Simulation summary

1. one extra H2O molecule (intact or dissociated into two OH groups) in a-InGaZnO₄ (cooling rate 270 K/ps), at a site beside a void where it rests at charge 0 as two hydroxyls, with O bonded to Ga at 1.97 Å, In at 2.31 Å, In at 2.33 Å, and O bonded to Ga at 1.94 Å, In at 2.22 Å: DFT-r2SCAN (remark: a learned potential made the glass; not checked against measurements, and a related check on crystals missed; one site in one model) energy as two hydroxyls less that as the whole molecule -0.48 eV
2. one excess H2O in molecular or dissociated (2 OH) form in a-InGaZnO (In/Ga/Zn = 1/1/2), at a site beside a void where it rests at charge 0 as two hydroxyls, with O bonded to Ga at 1.87 Å, Zn at 2.03 Å, and O bonded to Zn at 2.04 Å, Zn at 2.19 Å, In at 2.19 Å: DD-PBE0 (remark: a learned potential made the glass; not checked against measurements, and a related check on crystals missed; one site in one model; includes a lasting rearrangement of the glass) energy as two hydroxyls less that as the whole molecule -0.36 eV
3. one excess H2O in molecular or dissociated (2 OH) form in a-InGaZnO (In/Ga/Zn = 1/2/1), at a site beside a void where it rests at charge 0 as two hydroxyls, with O bonded to In at 2.12 Å, In at 2.13 Å, and O bonded to Ga at 1.92 Å, Ga at 1.99 Å: DD-PBE0 (remark: a learned potential made the glass; not checked against measurements, and a related check on crystals missed; one site in one model; includes a lasting rearrangement of the glass) energy as two hydroxyls less that as the whole molecule -0.59 eV
4. one added water molecule (whole or as two hydroxyls) in amorphous In-Ga oxide (In:Ga = 3:1), average over sites adjacent to voids: HSE06 (relaxed in HSE06) (remark: a learned potential made the glass; not checked against measurements, and a related check on crystals missed) energy as two hydroxyls less that as the whole molecule -0.65 eV
5. one added water molecule (whole or as two hydroxyls) in amorphous Ga-Zn oxide (Ga:Zn = 1:2), at a site beside a void where it rests at charge 0 as two hydroxyls, with O bonded to Ga at 1.90 Å, Zn at 2.02 Å, Zn at 2.43 Å, and O bonded to Zn at 1.96 Å, Zn at 1.97 Å: DD-PBE0 (remark: a learned potential made the glass; not checked against measurements, and a related check on crystals missed; one site in one model) energy as two hydroxyls less that as the whole molecule -0.41 eV
6. one added water molecule (whole or as two hydroxyls) in amorphous Ga-Zn oxide (Ga:Zn = 1:1), at a site beside a void where it rests at charge 0 as two hydroxyls, with O bonded to Ga at 1.88 Å, Ga at 1.98 Å, and O bonded to Ga at 2.00 Å, Ga at 2.14 Å, Ga at 2.20 Å: DD-PBE0 (remark: a learned potential made the glass; not checked against measurements, and a related check on crystals missed; one site in one model) energy as two hydroxyls less that as the whole molecule -0.13 eV
7. one added water molecule (whole or as two hydroxyls) in amorphous In-Zn oxide (In:Zn = 2:1), at a site beside a void where it rests at charge 0 as two hydroxyls, with O bonded to Zn at 2.00 Å, In at 2.17 Å, In at 2.56 Å, and O bonded to Zn at 1.93 Å, Zn at 1.98 Å, In at 2.55 Å: DFT-HSE06 (remark: a learned potential made the glass; not checked against measurements, and a related check on crystals missed; one site in one model) energy as two hydroxyls less that as the whole molecule -0.64 eV
8. one added water molecule (whole or as two hydroxyls) in amorphous In-Zn oxide (In:Zn = 1:1), at a site beside a void where it rests at charge 0 as two hydroxyls, with O bonded to Zn at 1.91 Å, Zn at 2.03 Å, In at 2.34 Å, and O bonded to Zn at 1.97 Å, In at 2.23 Å, Zn at 2.29 Å: DFT-HSE06 (remark: a learned potential made the glass; not checked against measurements, and a related check on crystals missed; one site in one model) energy as two hydroxyls less that as the whole molecule -0.54 eV
9. one excess H2O in molecular or dissociated (2 OH) form in a-InGaZnO (In/Ga/Zn = 4/1/1), at a site beside a void where it rests at charge 0 as two hydroxyls, with O bonded to In at 2.17 Å, In at 2.22 Å, In at 2.26 Å, and O bonded to In at 2.24 Å, In at 2.24 Å: DD-PBE0 (remark: a learned potential made the glass; not checked against measurements, and a related check on crystals missed; one site in one model; includes a lasting rearrangement of the glass) energy as two hydroxyls less that as the whole molecule -0.24 eV
10. one added water molecule (whole or as two hydroxyls) in amorphous In-Zn oxide (In:Zn = 1:3), at a site beside a void where it rests at charge 0 as two hydroxyls, with O bonded to Zn at 2.00 Å, Zn at 2.20 Å, In at 2.30 Å, and O bonded to Zn at 2.04 Å, Zn at 2.15 Å, Zn at 2.19 Å: DFT-r2SCAN (remark: a learned potential made the glass; not checked against measurements, and a related check on crystals missed; one site in one model; includes a lasting rearrangement of the glass) energy as two hydroxyls less that as the whole molecule -0.11 eV
11. a-In₂O₃ containing one excess H2O as molecular water or two hydroxyls, at a site beside a void where it rests at charge 0 as two hydroxyls, with O bonded to In at 2.16 Å, In at 2.29 Å, In at 2.31 Å, and O bonded to In at 2.12 Å, In at 2.24 Å, In at 2.63 Å: DFT-r2SCAN (remark: a learned potential made the glass; not checked against measurements, and a related check on crystals missed; one site in one model) energy as two hydroxyls less that as the whole molecule -1.07 eV
12. a-Ga₂O₃ containing one excess H2O as molecular water or two hydroxyls, at a site beside a void where it rests at charge 0 as two hydroxyls, with O bonded to Ga at 1.90 Å, Ga at 1.97 Å, and O bonded to Ga at 1.91 Å, Ga at 2.02 Å: DFT-HSE06 (remark: a learned potential made the glass; not checked against measurements, and a related check on crystals missed; one site in one model) energy as two hydroxyls less that as the whole molecule -0.38 eV
13. one added water molecule (whole or as two hydroxyls) in amorphous In-Ga oxide (In:Ga = 2:1), at a site beside a void where it rests at charge 0 as a whole molecule, with O bonded to In at 2.39 Å: DFT-HSE06 (remark: a learned potential made the glass; not checked against measurements, and a related check on crystals missed; one site in one model) energy as two hydroxyls less that as the whole molecule 0.02 eV
14. one excess H2O in molecular or dissociated (2 OH) form in a-InGaZnO (In/Ga/Zn = 2/1/1), at a site beside a void where it rests at charge 0 as two hydroxyls, with O bonded to Ga at 1.99 Å, In at 2.17 Å, In at 2.49 Å, and O bonded to In at 2.04 Å, In at 2.15 Å: DD-PBE0 (remark: a learned potential made the glass; not checked against measurements, and a related check on crystals missed; one site in one model) energy as two hydroxyls less that as the whole molecule -0.61 eV
15. one added water molecule (whole or as two hydroxyls) in amorphous In-Ga oxide (In:Ga = 1:2), at a site beside a void where it rests at charge 0 as two hydroxyls, with O bonded to Ga at 1.92 Å, Ga at 2.12 Å, In at 2.48 Å, and O bonded to Ga at 1.98 Å, Ga at 1.98 Å: DFT-r2SCAN (remark: a learned potential made the glass; not checked against measurements, and a related check on crystals missed; one site in one model) energy as two hydroxyls less that as the whole molecule -1.14 eV
16. one excess H2O in molecular or dissociated (2 OH) form in a-InGaZnO (In/Ga/Zn = 4/2/3), at a site beside a void where it rests at charge 0 as two hydroxyls, with O bonded to Zn at 2.12 Å, In at 2.18 Å, In at 2.21 Å, and O bonded to In at 2.19 Å, In at 2.25 Å, In at 2.43 Å: DD-PBE0 (remark: a learned potential made the glass; not checked against measurements, and a related check on crystals missed; one site in one model) energy as two hydroxyls less that as the whole molecule -0.73 eV
17. one excess H2O in molecular or dissociated (2 OH) form in a-InGaZnO (In/Ga/Zn = 3/2/1), at a site beside a void where it rests at charge 0 as two hydroxyls, with O bonded to Ga at 1.92 Å, In at 2.19 Å, In at 2.40 Å, and O bonded to In at 2.07 Å, In at 2.13 Å: DD-PBE0 (remark: a learned potential made the glass; not checked against measurements, and a related check on crystals missed; one site in one model) energy as two hydroxyls less that as the whole molecule -0.55 eV
18. one added water molecule (whole or as two hydroxyls) in amorphous Ga-Zn oxide (Ga:Zn = 1:5), mean over sites beside voids: HISS (remark: a learned potential made the glass; not checked against measurements, and a related check on crystals missed) energy as two hydroxyls less that as the whole molecule -0.77 eV
19. one added water molecule (whole or as two hydroxyls) in amorphous In-Ga-Zn oxide (In:Ga:Zn = 5:1:6), at a site beside a void where it rests at charge 0 as two hydroxyls, with O bonded to Zn at 1.99 Å, In at 2.30 Å, In at 2.47 Å, and O bonded to Zn at 2.01 Å, Zn at 2.03 Å, In at 2.16 Å: HSE06 (relaxed in HSE06) (remark: a learned potential made the glass; not checked against measurements, and a related check on crystals missed; one site in one model) energy as two hydroxyls less that as the whole molecule -0.55 eV
20. one excess H2O in molecular or dissociated (2 OH) form in a-InGaZnO (In/Ga/Zn = 2/1/2), at a site beside a void where it rests at charge 0 as two hydroxyls, with O bonded to In at 2.11 Å, In at 2.22 Å, and O bonded to Ga at 1.85 Å, In at 2.16 Å: DD-PBE0 (remark: a learned potential made the glass; not checked against measurements, and a related check on crystals missed; one site in one model) energy as two hydroxyls less that as the whole molecule -0.34 eV
21. one added water molecule (whole or as two hydroxyls) in amorphous In-Zn oxide (In:Zn = 5:1), at a site beside a void where it rests at charge 0 as two hydroxyls, with O bonded to Zn at 2.01 Å, Zn at 2.06 Å, In at 2.16 Å, and O bonded to In at 2.25 Å, In at 2.27 Å, In at 2.28 Å: DD-PBE0 (remark: a learned potential made the glass; not checked against measurements, and a related check on crystals missed; one site in one model; includes a lasting rearrangement of the glass) energy as two hydroxyls less that as the whole molecule -0.55 eV
22. one excess H2O in molecular or dissociated (2 OH) form in a-InGaZnO (In/Ga/Zn = 1/3/6), at a site beside a void where it rests at charge 0 as two hydroxyls, with O bonded to Ga at 1.94 Å, Zn at 1.97 Å, Zn at 2.25 Å, and O bonded to Zn at 1.95 Å, Zn at 1.97 Å: HISS (remark: a learned potential made the glass; not checked against measurements, and a related check on crystals missed; one site in one model) energy as two hydroxyls less that as the whole molecule -0.01 eV
23. one added water molecule (whole or as two hydroxyls) in amorphous In-Ga oxide (In:Ga = 1:5), at a site beside a void where it rests at charge 0 as two hydroxyls, with O bonded to Ga at 1.96 Å, Ga at 2.25 Å, In at 2.31 Å, and O bonded to Ga at 1.91 Å, Ga at 1.96 Å: HSE06 (relaxed in HSE06) (remark: a learned potential made the glass; not checked against measurements, and a related check on crystals missed; one site in one model) energy as two hydroxyls less that as the whole molecule -0.33 eV
24. one added water molecule (whole or as two hydroxyls) in amorphous In-Ga-Zn oxide (In:Ga:Zn = 3:1:1), at a site beside a void where it rests at charge 0 as two hydroxyls, with O bonded to Zn at 2.05 Å, In at 2.10 Å, In at 2.53 Å, and O bonded to In at 2.19 Å, In at 2.22 Å, In at 2.33 Å: DFT-HSE06 (remark: a learned potential made the glass; not checked against measurements, and a related check on crystals missed; one site in one model) energy as two hydroxyls less that as the whole molecule -0.57 eV